Crystal; Symmetry; System; Functional; Remark; Result
tetragonal PdCoNb4Ti6; No. 139; biaxially strained by +1.5% in the (110) plane; MACE-MPA-0 (machine-learned potential); -; volume 16.7 Å³/atom
rhombohedral IrLiS2; No. 166; -; DSH; -; calculated band gap 2.40 eV
LiSr2AgAs2; P-6m2; -; DFT-PBEsol; without LO-TO splitting; highest zone-center phonon 380 cm-1
tetragonal GaMgP; No. 129; -; BEEF-vdW; -; volume 20.1 Å³/atom
rhombohedral ScKTe2; No. 160; -; DFT-HSE06; -; calculated band gap 1.65 eV
monoclinic ordered Y2Hf0.5Zr0.5N3; No. 12; biaxially strained by -3.6% in the (001) plane; DFT-r2SCAN; -; calculated band gap 0.00 eV
trigonal Ge11C; No. 156; -; MACE-MPA-0 (machine-learned potential); -; "elastic constant C44 33.82 GPa; Poisson's ratio (Hill average) 0.259; Vickers hardness (empirical estimate) 5.953 GPa; longitudinal speed of sound in a polycrystal 4.852 km/s; transverse speed of sound in a polycrystal 2.768 km/s; elastic Debye temperature 327.8 K"
SrBi2HfO6; R3; at 6 GPa; SevenNet-l3i5 (machine-learned potential); without LO-TO splitting; highest zone-center phonon 631 cm-1
orthorhombic ordered Mg0.25Zn0.75O; No. 65; uniaxial strain ε = -1.6% along [100]; DFT-PBEsol; -; volume 9.6 Å³/atom
PbPdPt2O6; Cmmm; -; GAM; -; volume 13.2 Å³/atom
hexagonal GaCuSr; No. 194; -; PET-OMAD-S (machine-learned potential); -; formation energy -0.26 eV/atom
orthorhombic SnTi2Hf; No. 47; -; DFT-PBEsol; -; formation energy -0.27 eV/atom